compound & symmetry & functional & d_max from Nb to its first coordination shell [Å] \\
\hline
Nb3Ta10 & P-1, No. 2 & r2SCAN & 2.870 \\